Simulation summary

| Crystal | Symmetry | System | Functional | Surface energy [J/m²] |
|---|---|---|---|---|
| PtAuZnGa3 | P4/nmm | (102) surface | DFT (r2SCAN) | 0.82 |
| Au2TaSbO6(110) slab | C2/m | - | DFT (r2SCAN) | 0.69 |